Computed values

Calculations on the (110) tetragonal Ti₅Ru₃ surface (#123) (film thickness 6.5 Å) with LDA yield a workfunction of 4.1 eV.
Calculations on the (110) orthorhombic Ag₂HgGeS₂Se₂ surface (#42) (film thickness 14.4 Å) with PET-MAD-S 1.6 (machine-learned potential) yield a surface formation energy of 0.4 J/m^2.
With GGA-PBEsol, we obtain for a substitutional sodium impurity at the zirconium site (Na_Zr) in tetragonal Zr₂Fe₂In (#127) (1 in every 12 substituted) a substitution energy E_sub of 2.8 eV.
With LDA, we obtain for a (010) slab of orthorhombic HfO₂ (hafnium oxide) (#31) (film thickness 10.2 Å) a valence band maximum below the vacuum level of 8.0 eV.
Calculations on a (101) film of Fe6Co2N (about 8 Å thick (on the ordered crystal's own axes)) with PBEsol+DMFT yield a largest long-lived d-shell local moment in the paramagnetic state of 2.235 μB and a maximum instantaneous local moment of a d shell of 2.594 μB.
Calculations on a neutral vacant gallium site (Va_Ga) (site 1 of 5) in monoclinic Ga₅AlN₅As (#8) (supercell of 36 atoms) with r²SCAN yield a density of states within about 0.4 eV of the Fermi energy of 0.172 states/eV per atom.
With r²SCAN, we obtain for a substitutional calcium impurity at the magnesium site (Ca_Mg) in tetragonal MgSc₃Ir₂ (#123) (1 in every 4 substituted) (remark: doubtful) a c-axis lattice parameter of 12.15 angstrom.
With SCAN+rVV10, we obtain for the (100) tetragonal KMnSb surface (#129) (film thickness 11.4 Å) (remark: not the ground state) a density of states within about 0.2 eV of the Fermi energy of 0.539 states/eV per atom, a spin polarization near E_F of -33.23 % and a largest on-site spin moment of 4.203 μB.
With HSE03, we obtain for neutral scandium on the selenium site (Sc_Se) in trigonal YScSe₂ (#164) (supercell of 36 atoms) a density of states within about 0.4 eV of the Fermi energy of 0.584 states/eV per atom.
Calculations on V2CuNi5 (Cmmm) with SevenNet-l3i5 (machine-learned potential) yield an enthalpy of formation of -0.2 eV per atom.
Calculations on a 2D sheet of monoclinic VCdI₄ (#12) (N = 2 layers) with v2-sregTM yield a net magnetization of 0.5 μB per atom.
Calculations on the (100) surface of AgZnVO4 (I-4) (10.1 Å film) with HISS yield a computed band gap of 4.6 eV.
With HSE12s, we obtain for Sr2ZnGa4Al3 (P-4m2) a density of states within about 0.4 eV of the Fermi energy of 0.207 states/eV per atom.
Calculations on tetragonal Ta₈Pb (#139) with r²SCAN yield a volume per atom of 19 A^3/atom.
Calculations on a substitutional gallium impurity at the boron site (Ga_B) in orthorhombic ruthenium diboride (dopant: Ga, 25%) with GGA-PBEsol yield a density of states within about 0.4 eV of the Fermi energy of 0.291 states/eV per atom.
With GGA-PBEsol, we obtain for Mo5Al3 (I4/mcm) a volume per atom of 15 A^3/atom.
Calculations on the (101) surface of RhPt4Al5 (P4/m) (5.6 Å film) with HISS yield a computed band gap of 0.0 eV.
With GGA-PBEsol, we obtain for trigonal Hf₂NiCu₃Al₂ (#156) a B_0 of 152 GPa.
With r2SCAN+rVV10, we obtain for the (0001) surface of Ta2MoCo9 (P-3m1) (12.4 Å film) a surface formation energy of 3.3 J/m^2.
With r2SCAN+SOC, we obtain for orthorhombic BeCdSe₂ (#31) an effective mass of electrons of 0.18 m0.
Calculations on Ni7Sn (P-6m2) with GGA-PBEsol yield a density of states within about 0.4 eV of the Fermi energy of 1.437 states/eV per atom, a spin polarization near E_F of -37.27 % and a largest on-site spin moment of 0.576 μB.
Calculations on a substitutional lead impurity at the tungsten site (Pb_W) in tetragonal barium tungstate (dopant: Pb, 12.5%) with r²SCAN yield a total spin magnetic moment of the cell of 1.999 μB and a largest on-site spin moment of 0.523 μB.
With LDA, we obtain for a neutral vacant tin site (Va_Sn) in monoclinic AgAu₃Sn (#15) (30-atom supercell, referenced to the pure elements) (remark: doubtful: it includes the strain energy of another functional's geometry) an energy of formation of 1.8 eV.
With r²SCAN, we obtain for a neutral Ir vacancy in CrIr2Zn (P4/mmm) (32-atom cell, from the pure elements) an energy of formation of 2.3 eV.